Calculated properties

## orthorhombic SrLu2Se4 (space group Pnma)
the study of doping limits (r2SCAN, against HSE06's band edges) results
p-type pinning level E_pin − E_VBM: -0.54 eV
n-type doping limit below the CBM: -0.67 eV
larger of the n-type and p-type doping limits: -0.54 eV

## triclinic ordered InGa0.5Al0.5O3 (space group P-1)
the study of doping limits (r2SCAN, against HSE06's band edges) results
p-type pinning level E_pin − E_VBM: 1.05 eV
n-type doping limit below the CBM: -1.29 eV

## SnGe2Si (space group I-42d)
the study of doping limits (r2SCAN, against HSE06's band edges) results
p-type pinning level E_pin − E_VBM: -1.38 eV
n-type doping limit below the CBM: -0.33 eV

## orthorhombic MgSi2B12 (space group Pbam)
the study of doping limits (r2SCAN, against HSE06's band edges) results
p-type pinning level E_pin − E_VBM: 0.75 eV
n-type doping limit below the CBM: 1.15 eV
min(n-type doping limit below CBM, p-type doping limit above VBM): 0.75 eV